Within DFT-LDA, Pb7SnS8 (Fm-3m) (remark: without LO-TO splitting) is found to have a top optical phonon of 241 cm⁻¹. Within MS-B86bl, ordered Mg0.5Zn0.5O (R3m) is found to have a volume of 12 Å³ per atom.